Simulation summary

Task: estimate the PBEsol result for a (11-20)-oriented trigonal GaBP2 surface in #156 (3.5 Å film).
Answer: ionization energy 5.57 eV